Relaxed structures from a DFT study of Cu on Ga's site near the interface of amorphous Al2O3 on amorphous InGa3Zn2O8

They can include metastable forms and reference structures, such as a clean host or a free molecule. Learned potentials proposed many of the starting structures, and made any amorphous part.

A periodic cell (Al52CuGa29In10O158Zn20, charge -2), relaxed in r2SCAN:
270
Lattice="11 0 0 0 11 0 0 0 25.3497" pbc="T T T"
Ga 8.37 3.903 0.223
O 7.888 9.372 0.229
O 0.296 9.907 0.29
In 2.51 3.908 0.421
Zn 7.61 0.338 0.701
Zn 3.607 0.682 0.683
O 5.649 7.185 0.764
Ga 5.548 5.227 0.944
Ga 9.601 9.085 0.936
Ga 3.416 7.336 1.011
O 3.69 5.471 1.139
O 8.944 5.468 1.135
O 5.784 3.182 1.197
In 10.97 6.191 1.228
O 1.506 7.724 1.193
O 8.989 2.814 1.591
O 2.977 2.299 1.658
Zn 10.933 2.867 1.706
O 3.293 10.108 1.723
O 0.362 0.985 1.784
Zn 1.444 9.719 1.92
O 6.287 0.34 2.128
O 9.012 10.562 2.119
O 0.775 4.486 2.302
O 9.877 7.787 2.329
Ga 6.037 2.072 2.601
O 6.025 5.483 2.775
Zn 8.311 6.373 2.775
O 3.939 7.825 2.753
O 7.283 7.99 3.069
Ga 10.29 0.372 3.2
Zn 8.707 3.61 3.291
Ga 5.639 7.275 3.253
Ga 2.807 2.013 3.44
Ga 3.862 9.867 3.447
In 7.313 10.011 3.423
O 0.387 9.825 3.615
O 4.641 2.515 3.833
O 7.284 2.402 3.913
Zn 4.793 4.552 3.885
O 1.007 6.765 3.861
Ga 1.281 4.859 4.042
Ga 10.723 8.065 3.966
O 2.845 0.345 4.107
O 9.979 1.885 4.269
O 8.713 5.196 4.289
O 5.46 9.81 4.338
Zn 2.858 7.163 4.356
O 1.739 2.981 4.525
O 3.123 5.223 4.611
O 8.695 10.671 4.88
O 3.055 8.938 5.029
O 5.203 7.229 5.089
Ga 8.278 1.494 5.242
Zn 1.659 10.294 5.159
Ga 5.45 2.405 5.551
O 5.886 4.218 5.59
O 9.97 7.94 5.604
Zn 10.639 2.99 5.824
O 0.509 4.751 5.769
Ga 4.809 8.909 5.955
O 6.62 1.123 6.092
In 7.784 4.962 6.199
Zn 4.792 5.875 6.336
O 8.726 2.855 6.501
In 2.405 3.867 6.478
In 9.015 9.478 6.638
O 3.985 2.429 6.681
Zn 10.723 6.328 6.651
O 0.564 10.286 6.668
O 6.944 9.077 7.018
O 4.606 10.521 6.966
O 0.9 2.503 7.344
O 9.185 5.639 7.475
O 1.238 7.133 7.536
Ga 6.415 10.831 7.499
O 3.578 5.131 7.623
O 6.298 5.995 7.574
Zn 1.457 0.64 7.665
O 4.243 8.089 7.681
O 8.475 0.216 7.938
Ga 0.71 8.81 7.908
Ga 4.388 1.924 8.398
In 7.985 2.281 8.522
O 9.97 9.107 8.505
Zn 2.894 6.784 8.573
Ga 3.856 9.813 8.565
O 6.069 1.262 8.726
In 6.189 7.803 8.724
O 3.078 0.741 8.806
Ga 5.414 4.857 8.908
O 2.057 9.457 8.933
Ga 0.276 2.73 9.108
O 7.082 4.059 9.121
Zn 8.668 5.35 9.309
O 0.182 0.821 9.44
O 9.6 3.23 9.543
O 5.556 9.754 9.482
Ga 9.562 10.736 9.538
O 4.397 3.346 9.57
O 1.518 3.935 9.735
O 4.7 6.374 9.755
O 7.68 7.115 9.993
Zn 1.831 0.052 10.275
O 10.15 6.303 10.331
O 8.259 0.908 10.464
Zn 6.312 0.247 10.558
Ga 2.986 3.316 10.735
O 2.227 6.916 10.706
Ga 9.201 7.79 10.844
O 9.908 9.518 11.019
In 0.757 5.38 11.152
O 2.989 9.906 11.279
O 2.435 1.71 11.429
Ga 4.051 6.294 11.513
In 9.185 2.463 11.622
Ga 2.26 8.394 11.902
O 5.343 1.081 12.005
O 0.035 3.405 12.04
O 3.192 4.601 12.009
Zn 7.412 6.117 12.053
O 8.321 4.33 12.205
O 5.614 5.783 12.297
Zn 3.705 0.245 12.466
O 10.568 0.766 12.456
O 8.503 7.665 12.572
Ga 1.163 1.624 12.79
Ga 10.423 9.925 12.771
O 3.594 7.563 12.875
O 0.74 8.506 13.035
Cu 7.551 9.14 13.152
Zn 4.708 4.402 13.317
O 0.533 5.691 13.251
O 2.053 0.121 13.545
Ga 6.351 1.501 13.507
O 8.308 1.963 13.682
Al 0.068 4.07 13.716
O 6.21 3.354 13.759
Al 7.923 3.955 13.886
O 6.721 10.618 13.884
O 1.211 2.806 14.155
Al 0.729 7.117 14.238
O 9.771 10.163 14.498
O 9.598 4.012 14.668
Al 3.885 7.482 14.659
O 7.521 5.544 14.774
Ga 9.374 0.974 14.917
O 4.246 5.612 14.898
O 3.398 9.254 15.114
O 2.174 6.784 15.156
O 5.691 7.581 15.17
Al 2.088 10.477 15.17
O 5.518 1.405 15.308
O 10.355 7.303 15.296
Al 5.886 5.823 15.598
Al 6.48 10.958 15.575
O 3.228 3.418 15.652
Al 8.773 6.508 15.701
Al 2.658 5.135 15.828
Al 1.574 2.557 15.907
Al 9.984 8.996 15.929
O 0.73 9.644 16.042
O 2.316 0.949 16.096
O 10.558 1.896 16.063
O 8.305 8.243 16.064
O 8.11 0.333 16.178
Al 4.774 2.768 16.209
O 0.84 4.293 16.176
Al 9.955 3.639 16.45
O 5.829 4.185 16.52
O 5.737 9.793 16.578
Al 6.597 8.197 16.671
Al 4.085 9.287 16.756
O 9.08 5.227 16.944
O 8.161 2.915 16.983
O 6.823 6.375 17.165
O 4.169 7.643 17.212
Al 7.383 4.479 17.346
Al 8.052 1.31 17.647
O 2.7 5.348 17.602
O 4.37 1.999 17.735
O 2.966 10.194 17.668
Al 1.209 9.632 17.78
Al 2.775 1.029 17.944
O 1.633 2.542 17.861
O 10.27 9.138 18.133
Al 1.266 4.378 18.212
Al 2.942 6.982 18.214
O 10.389 3.49 18.278
O 1.48 7.973 18.264
O 6.592 0.652 18.38
O 6.945 8.561 18.428
O 0.971 0.201 18.618
O 9.439 0.873 18.632
Al 0.026 1.827 18.573
O 0.21 5.762 18.614
Al 7.346 6.876 18.909
Al 9.558 5.08 18.979
Al 10.839 7.459 18.979
O 7.608 4.79 19.092
O 9.084 6.891 19.137
Al 5.193 1.579 19.257
Al 6.468 10.064 19.352
Al 9.544 10.253 19.379
O 3.474 0.924 19.718
O 4.846 9.359 19.716
O 3.518 6.828 19.859
O 1.961 4.273 20.054
O 6.048 6.46 20.068
O 6.053 2.934 20.151
O 8.031 10.055 20.244
O 0.564 1.886 20.297
Al 1.08 0.144 20.498
Al 6.255 4.725 20.503
O 2.2 9.734 20.622
O 5.802 0.486 20.669
O 9.87 4.718 20.706
O 0.288 7.5 20.705
Al 4.997 7.826 20.67
Al 3.874 10.466 20.715
Al 3.011 5.486 20.84
O 10.528 10.315 20.809
Al 1.409 3.054 21.224
O 4.46 4.62 21.404
Al 6.654 1.843 21.491
Al 0.14 5.829 21.55
Al 1.835 8.14 21.552
O 6.346 8.522 21.698
O 3.691 8.217 21.929
Al 7.688 9.55 21.911
O 8.335 2.345 21.982
O 7.273 4.897 22.033
O 1.892 6.245 21.974
Al 8.953 4.216 22.154
O 1.105 0.385 22.304
O 2.78 2.454 22.254
O 0.518 3.978 22.402
O 4.006 10.929 22.519
Al 10.723 10.169 22.613
Al 4.217 3.407 22.667
O 9.188 9.054 22.739
O 9.884 6.035 22.799
O 7.202 0.081 22.884
O 5.714 2.479 22.858
Al 2.573 0.835 23.059
O 0.911 8.821 23.058
Al 6.657 5.777 23.449
Al 8.528 1.347 23.463
O 5.078 6.387 23.492
Al 4.31 7.92 23.515
Al 5.471 10.802 23.549
Al 9.332 7.474 23.564
O 10.03 0.476 23.898
O 9.326 3.769 23.94
Al 0.091 3.975 24.07
O 7.666 7.107 24.065
O 5.466 9.151 24.198
O 4.102 3.502 24.427
O 2.158 0.577 24.716
O 2.971 8.032 24.659
Al 5.762 2.607 24.768
O 6.7 4.574 24.821
Al 1.142 8.399 24.796
O 5.168 0.884 24.901
O 7.589 1.923 24.862
O 0.974 5.179 24.988
O 10.347 7.714 25.002
O 0.552 2.608 25.097
Al 6.672 8.196 25.095
Al 0.45 0.762 25.252

A periodic cell (Al52CuGa29In10O158Zn20, charge -1, net moment 1 μB), relaxed in r2SCAN:
270
Lattice="11 0 0 0 11 0 0 0 25.3497" pbc="T T T"
Ga 8.362 3.895 0.217
O 7.869 9.365 0.227
O 0.286 9.895 0.286
In 2.504 3.888 0.431
Zn 7.586 0.327 0.716
Zn 3.604 0.667 0.686
O 5.61 7.179 0.737
Ga 9.585 9.079 0.932
Ga 5.534 5.221 0.952
Ga 3.428 7.327 1.006
O 8.944 5.455 1.133
O 5.776 3.176 1.2
O 3.676 5.455 1.152
O 1.508 7.718 1.198
In 10.976 6.18 1.252
O 8.978 2.801 1.587
O 2.976 2.277 1.678
Zn 10.922 2.852 1.7
O 3.282 10.107 1.748
O 0.356 0.971 1.772
Zn 1.433 9.698 1.917
O 8.988 10.546 2.133
O 6.271 0.328 2.16
O 0.777 4.454 2.315
O 9.86 7.786 2.332
Ga 6.028 2.069 2.607
Zn 8.288 6.386 2.744
O 5.997 5.49 2.789
O 3.921 7.811 2.775
O 7.249 7.986 3.087
Ga 10.285 0.359 3.181
Zn 8.694 3.628 3.267
Ga 5.612 7.271 3.315
Ga 2.8 1.983 3.459
Ga 3.834 9.857 3.472
In 7.284 10.001 3.469
O 0.377 9.815 3.622
O 4.635 2.502 3.85
O 0.953 6.718 3.85
O 7.278 2.412 3.92
Zn 4.762 4.543 3.884
Ga 10.698 8.055 3.973
Ga 1.266 4.812 4.065
O 2.822 0.323 4.157
O 10.002 1.861 4.271
O 8.711 5.213 4.256
Zn 2.796 7.131 4.326
O 5.416 9.768 4.393
O 1.748 2.952 4.562
O 3.108 5.208 4.647
O 8.682 10.657 4.911
O 2.97 8.898 5.048
O 5.168 7.214 5.147
Ga 8.305 1.493 5.213
Zn 1.593 10.289 5.19
Ga 5.471 2.413 5.552
O 5.881 4.226 5.588
O 10.026 7.982 5.647
O 0.531 4.721 5.808
Zn 10.674 2.949 5.861
Ga 4.651 8.844 5.986
O 6.638 1.106 6.082
In 7.789 4.968 6.155
Zn 4.797 5.843 6.386
O 8.734 2.861 6.465
In 2.437 3.858 6.516
O 4.031 2.414 6.72
Zn 10.773 6.333 6.652
In 9.124 9.539 6.71
O 0.562 10.264 6.765
O 4.553 10.439 7.005
O 7.08 9.139 7.178
O 0.952 2.489 7.404
O 9.191 5.667 7.396
Ga 6.339 10.802 7.408
O 1.328 7.1 7.516
O 6.32 5.983 7.601
O 3.625 5.098 7.714
Zn 1.487 0.621 7.769
O 4.252 8.039 7.788
Ga 0.776 8.749 7.944
O 8.824 0.292 7.981
Ga 4.437 1.895 8.431
In 8.056 2.251 8.475
O 10.02 8.937 8.612
O 6.134 1.182 8.686
Zn 2.917 6.723 8.686
Ga 3.878 9.767 8.686
In 6.237 7.787 8.77
O 3.145 0.708 8.882
Ga 5.48 4.814 8.925
O 2.057 9.464 9.004
O 7.152 4.013 9.096
Ga 0.38 2.788 9.185
Zn 8.768 5.274 9.218
O 9.662 3.252 9.504
O 0.302 0.909 9.598
O 4.506 3.286 9.624
O 5.547 9.699 9.607
Ga 9.664 10.893 9.639
O 1.665 3.971 9.778
O 4.907 6.279 9.927
O 7.853 7.145 9.906
O 10.341 6.286 10.024
Ga 9.523 7.918 10.304
Zn 1.901 0.026 10.377
O 8.262 0.973 10.492
Zn 6.335 0.257 10.555
O 2.337 6.913 10.707
Ga 3.103 3.336 10.8
O 10.14 9.679 10.98
In 0.81 5.446 11.116
O 3.084 9.859 11.344
O 2.453 1.759 11.511
In 9.158 2.578 11.606
Ga 4.368 6.351 11.71
Zn 7.759 6.306 11.813
O 0.022 3.538 11.936
Ga 2.319 8.345 11.943
O 5.333 1.107 12.004
O 3.531 4.641 12.039
O 8.261 4.45 12.136
O 9.098 7.716 12.241
O 6.027 6.82 12.423
Zn 3.712 0.236 12.534
O 10.323 1.129 12.835
Ga 1.099 1.601 12.807
Ga 10.057 9.188 12.771
O 3.556 7.481 13.03
O 0.815 8.418 13.075
O 0.657 5.665 13.236
Ga 6.207 1.839 13.413
Cu 6.243 8.399 13.401
O 1.998 0.121 13.516
O 8.052 2.107 13.616
Al 0.068 4.077 13.639
O 6.02 3.668 13.661
Zn 4.15 4.147 13.765
Al 7.849 4.083 13.815
O 6.514 10.177 13.763
O 1.303 2.896 14.073
Al 0.746 7.064 14.247
O 9.698 10.026 14.354
Ga 9.449 0.967 14.563
O 9.579 4.036 14.58
O 7.532 5.622 14.755
Al 3.758 7.496 14.863
O 4.218 5.691 15.032
O 5.54 1.409 15.146
O 5.719 7.636 15.113
O 3.354 9.303 15.112
Al 2.01 10.485 15.14
O 10.325 7.297 15.233
O 2.098 6.775 15.288
Al 6.491 10.886 15.332
O 3.311 3.427 15.514
Al 5.91 5.814 15.58
Al 8.781 6.51 15.728
Al 1.481 2.52 15.843
Al 9.957 9.011 15.835
O 8.113 0.362 15.918
O 10.571 1.907 15.886
Al 2.582 5.123 15.896
O 0.657 9.687 16.043
O 2.312 0.96 16.051
O 8.315 8.243 16.084
Al 4.824 2.727 16.182
O 0.879 4.283 16.151
Al 9.907 3.59 16.38
O 5.869 4.15 16.469
O 5.755 9.836 16.515
Al 6.626 8.247 16.688
Al 4.089 9.378 16.739
O 8.174 2.882 16.927
O 9.063 5.196 16.915
O 4.093 7.668 17.03
O 6.776 6.398 17.135
Al 7.395 4.429 17.339
Al 8.072 1.226 17.472
O 2.719 5.314 17.64
O 4.386 1.965 17.673
O 2.936 10.206 17.663
O 1.627 2.535 17.821
Al 1.166 9.63 17.786
Al 2.757 1.032 17.93
O 10.383 3.471 18.225
Al 1.254 4.356 18.233
Al 2.944 6.991 18.166
O 1.482 7.963 18.23
O 10.293 9.126 18.191
O 6.631 0.639 18.32
O 6.926 8.564 18.429
O 9.445 0.83 18.514
O 0.971 0.214 18.619
Al 0.013 1.818 18.574
O 0.202 5.751 18.585
Al 7.334 6.864 18.898
Al 9.555 5.068 18.96
Al 10.834 7.454 18.968
O 7.597 4.786 19.064
O 9.073 6.875 19.093
Al 5.225 1.571 19.212
Al 6.472 10.084 19.358
Al 9.545 10.259 19.377
O 3.495 0.94 19.68
O 4.831 9.364 19.675
O 3.542 6.831 19.801
O 1.949 4.265 20.043
O 6.051 2.931 20.126
O 6.049 6.458 20.062
O 8.037 10.058 20.235
O 0.548 1.898 20.291
Al 1.065 0.153 20.504
Al 6.237 4.72 20.503
O 5.823 0.482 20.62
O 2.188 9.745 20.605
O 9.867 4.709 20.685
O 0.276 7.5 20.691
Al 4.997 7.836 20.652
Al 3.864 10.475 20.684
Al 3.014 5.495 20.8
O 10.51 10.347 20.817
Al 1.399 3.059 21.231
O 4.452 4.615 21.377
Al 6.653 1.841 21.476
Al 0.135 5.829 21.542
Al 1.821 8.148 21.543
O 6.338 8.548 21.662
O 1.895 6.249 21.936
O 3.681 8.214 21.904
Al 7.69 9.555 21.902
O 8.332 2.345 21.975
O 7.267 4.891 22.024
Al 8.952 4.217 22.146
O 2.772 2.457 22.248
O 1.105 0.391 22.304
O 0.51 3.991 22.401
O 4.011 10.939 22.488
Al 10.713 10.174 22.619
Al 4.21 3.412 22.659
O 9.181 9.05 22.737
O 5.704 2.477 22.841
O 9.867 6.034 22.779
O 7.192 0.085 22.866
Al 2.578 0.836 23.055
O 0.903 8.82 23.051
Al 6.648 5.768 23.445
Al 8.52 1.348 23.461
O 5.07 6.379 23.451
Al 4.293 7.908 23.497
Al 5.465 10.797 23.536
Al 9.322 7.468 23.563
O 10.024 0.475 23.894
O 9.322 3.764 23.936
Al 0.087 3.972 24.073
O 7.652 7.103 24.059
O 5.452 9.143 24.173
O 4.094 3.494 24.423
O 2.961 8.014 24.65
O 2.161 0.563 24.712
Al 5.753 2.6 24.762
O 6.688 4.57 24.822
Al 1.132 8.386 24.793
O 5.162 0.873 24.896
O 7.577 1.914 24.862
O 0.967 5.17 25.002
O 10.34 7.701 25.002
O 0.556 2.598 25.091
Al 6.652 8.192 25.084
Al 0.45 0.751 25.244

A periodic cell (Al52CuGa29In10O158Zn20, charge -1, net moment 1 μB), relaxed in r2SCAN:
270
Lattice="11 0 0 0 11 0 0 0 25.3497" pbc="T T T"
Ga 8.364 3.883 0.224
O 7.868 9.361 0.228
O 0.276 9.896 0.275
In 2.507 3.898 0.419
Zn 7.569 0.317 0.701
Zn 3.601 0.686 0.673
O 5.664 7.184 0.804
Ga 5.545 5.223 0.946
Ga 9.582 9.076 0.931
Ga 3.383 7.322 1.01
O 3.684 5.465 1.144
O 5.774 3.174 1.201
O 8.93 5.446 1.163
In 10.956 6.174 1.241
O 1.484 7.717 1.199
O 8.978 2.803 1.608
O 2.975 2.295 1.671
Zn 10.925 2.857 1.693
O 3.271 10.121 1.724
O 0.352 0.973 1.758
Zn 1.424 9.721 1.899
O 8.979 10.544 2.13
O 6.269 0.33 2.157
O 0.768 4.462 2.321
O 9.856 7.78 2.333
Ga 6.03 2.07 2.606
O 6.007 5.474 2.789
Zn 8.295 6.384 2.783
O 3.905 7.828 2.751
O 7.261 7.983 3.139
Ga 10.277 0.368 3.161
Ga 5.609 7.271 3.235
Zn 8.684 3.648 3.276
Ga 2.803 2.004 3.449
Ga 3.823 9.87 3.443
In 7.279 10.003 3.463
O 0.364 9.821 3.6
O 7.273 2.414 3.928
O 4.638 2.505 3.854
Zn 4.771 4.54 3.881
O 0.971 6.724 3.873
Ga 10.711 8.055 3.962
O 2.818 0.341 4.128
Ga 1.264 4.82 4.067
O 10.002 1.856 4.27
O 8.722 5.211 4.306
Zn 2.825 7.132 4.332
O 5.401 9.808 4.376
O 1.736 2.947 4.563
O 3.11 5.192 4.641
O 8.665 10.67 4.911
O 2.943 8.926 5.021
O 5.11 7.236 5.081
Zn 1.577 10.331 5.145
Ga 8.308 1.508 5.214
Ga 5.485 2.421 5.554
O 5.91 4.23 5.591
O 10.027 7.973 5.635
Zn 10.694 2.918 5.847
O 0.525 4.705 5.815
Ga 4.632 8.881 5.941
O 6.661 1.137 6.125
In 7.814 4.97 6.219
Zn 4.82 5.851 6.318
O 8.758 2.852 6.492
In 2.434 3.835 6.508
Zn 10.745 6.314 6.62
O 4.041 2.42 6.717
In 9.122 9.558 6.68
O 0.505 10.272 6.694
O 4.55 10.482 6.972
O 7.079 9.151 7.162
O 0.936 2.451 7.412
Ga 6.327 10.81 7.422
O 9.202 5.692 7.499
O 1.339 7.056 7.481
O 6.321 6.027 7.56
O 3.662 5.08 7.66
O 4.223 8.086 7.709
Zn 1.454 0.574 7.772
Ga 0.812 8.732 7.806
O 8.792 0.239 8.061
Ga 4.431 1.928 8.441
In 8.021 2.235 8.483
O 10.063 8.822 8.484
Zn 2.945 6.727 8.595
Ga 3.853 9.807 8.635
O 6.114 1.188 8.71
In 6.201 7.818 8.713
O 3.133 0.746 8.872
Ga 5.422 4.843 8.864
O 2.017 9.547 8.878
O 7.099 4.027 9.026
Ga 0.338 2.766 9.181
Zn 8.77 5.168 9.301
O 9.62 3.229 9.527
O 0.232 0.88 9.637
O 4.474 3.32 9.636
O 5.512 9.713 9.566
O 1.608 3.965 9.753
O 4.789 6.373 9.77
Ga 9.576 10.928 9.754
O 7.764 7.199 9.97
Ga 9.471 7.89 9.987
O 10.2 6.255 10.278
Zn 1.896 0.098 10.357
O 8.21 1 10.549
Zn 6.291 0.244 10.571
O 2.266 6.977 10.677
Ga 3.047 3.333 10.801
O 9.822 9.495 10.963
In 0.834 5.422 11.177
O 3.004 9.867 11.282
O 2.43 1.746 11.503
Ga 4.13 6.456 11.516
In 9.169 2.564 11.678
Zn 7.587 6.285 11.812
Ga 2.171 8.416 11.945
O 5.327 1.07 12.033
O 0.023 3.535 11.973
O 3.344 4.717 11.963
O 8.261 4.45 12.158
O 5.752 6.235 12.405
Zn 3.712 0.193 12.524
O 10.35 1.043 12.798
Ga 1.111 1.555 12.838
O 8.434 7.898 12.763
Ga 9.819 9.117 12.822
O 3.496 7.586 12.943
O 0.613 8.353 12.998
Zn 4.782 4.691 13.285
O 0.611 5.669 13.281
O 2.021 0.06 13.513
Ga 6.269 1.688 13.47
O 8.12 2.037 13.639
Al 0.092 4.06 13.694
Cu 6.867 8.373 13.711
O 6.139 3.527 13.75
O 6.597 10.261 13.824
Al 7.886 4.065 13.851
O 1.292 2.845 14.092
Al 0.726 7.071 14.287
O 9.706 10.015 14.419
Ga 9.477 0.935 14.601
O 9.579 4.025 14.601
Al 3.806 7.521 14.738
O 7.518 5.62 14.787
O 4.261 5.698 14.958
O 5.732 7.673 15.111
O 3.385 9.293 15.12
O 5.547 1.384 15.201
O 2.152 6.796 15.231
Al 2.043 10.483 15.159
O 10.339 7.302 15.319
Al 6.515 10.894 15.432
O 3.25 3.43 15.635
Al 5.901 5.838 15.645
Al 2.646 5.119 15.834
Al 8.778 6.512 15.754
O 10.566 1.888 15.911
Al 1.569 2.556 15.858
Al 9.961 9.021 15.941
O 8.143 0.339 15.995
O 0.696 9.675 16.04
O 2.331 0.956 16.058
O 0.848 4.292 16.137
O 8.289 8.24 16.103
Al 4.795 2.76 16.151
Al 9.928 3.582 16.393
O 5.851 4.177 16.502
O 5.763 9.831 16.58
Al 4.102 9.352 16.75
Al 6.604 8.239 16.752
O 8.171 2.886 16.946
O 9.059 5.193 16.936
O 4.171 7.663 17.104
O 6.777 6.408 17.174
Al 7.39 4.423 17.357
Al 8.091 1.242 17.511
O 2.712 5.345 17.598
O 4.412 1.966 17.667
O 2.96 10.207 17.666
O 1.637 2.536 17.831
Al 1.203 9.639 17.775
Al 2.79 1.044 17.919
O 10.271 9.128 18.122
O 10.392 3.47 18.233
Al 1.269 4.369 18.193
Al 2.96 6.993 18.168
O 1.492 7.974 18.231
O 6.649 0.647 18.351
O 9.46 0.84 18.549
O 6.952 8.563 18.478
O 0.978 0.202 18.618
Al 0.033 1.818 18.567
O 0.212 5.752 18.58
Al 7.35 6.858 18.93
Al 9.568 5.064 18.952
Al 10.848 7.45 18.953
O 7.598 4.796 19.083
O 9.091 6.877 19.103
Al 5.235 1.582 19.205
Al 6.483 10.093 19.374
Al 9.55 10.253 19.366
O 3.505 0.951 19.678
O 4.846 9.372 19.697
O 3.538 6.835 19.812
O 1.96 4.271 20.034
O 6.05 2.941 20.133
O 6.052 6.463 20.087
O 0.56 1.888 20.29
O 8.049 10.072 20.254
Al 1.077 0.144 20.495
Al 6.241 4.725 20.511
O 5.819 0.492 20.638
O 2.214 9.747 20.615
O 9.871 4.71 20.683
O 0.291 7.503 20.677
Al 4.999 7.842 20.661
Al 3.884 10.498 20.685
Al 3.015 5.495 20.803
O 10.533 10.31 20.797
Al 1.406 3.062 21.215
O 4.456 4.629 21.398
Al 6.652 1.854 21.477
Al 0.139 5.832 21.528
Al 1.834 8.143 21.538
O 6.339 8.547 21.691
O 1.892 6.244 21.941
O 3.688 8.191 21.92
Al 7.693 9.555 21.912
O 8.332 2.345 21.982
O 7.271 4.892 22.032
Al 8.959 4.221 22.146
O 2.774 2.454 22.243
O 1.102 0.381 22.3
O 0.511 3.983 22.395
O 4.013 10.935 22.499
Al 10.72 10.164 22.604
Al 4.209 3.408 22.659
O 9.188 9.05 22.738
O 5.708 2.481 22.848
O 9.877 6.036 22.772
O 7.196 0.076 22.887
Al 2.573 0.833 23.047
O 0.905 8.811 23.047
Al 8.518 1.341 23.46
Al 6.654 5.764 23.453
O 5.08 6.382 23.53
Al 4.293 7.907 23.514
Al 5.467 10.789 23.544
Al 9.325 7.466 23.556
O 10.025 0.476 23.887
O 9.324 3.781 23.943
Al 0.089 3.976 24.064
O 7.661 7.097 24.063
O 5.446 9.139 24.199
O 4.094 3.49 24.424
O 2.156 0.572 24.706
O 2.952 8.015 24.658
Al 5.758 2.603 24.762
O 6.694 4.562 24.826
Al 1.121 8.383 24.788
O 5.174 0.873 24.902
O 7.588 1.919 24.867
O 0.968 5.175 24.999
O 10.333 7.696 25.002
O 0.551 2.605 25.088
Al 6.657 8.18 25.088
Al 0.441 0.756 25.226
